TASK gives near-interface O interstitial in the m-HfO₂(001)/a-SiO₂ stack (depth 5.2 Å in amorphous SiO₂ measured from interface 2, bonds to 1 O and 2 Si in the +1 charge state and to 2 Si in the -2 state) (remark: one site in one model; the defect moves or rebonds away from this site; not converged with the cell's size; the same calculation in HSE06 missed its lab check) a transition level above valence band of monoclinic HfO2 (0/-2) of 1.64 eV.